| Crystal | Space group | Functional | Result |
|---|---|---|---|
| gallium(III) phosphide (GaP) | - | HSE06 | total magnetic moment per atom 0.00 Bohr magnetons per atom |
| BaTe2O6 | Cmcm | r²SCAN | volume 14.7 Å^3/atom |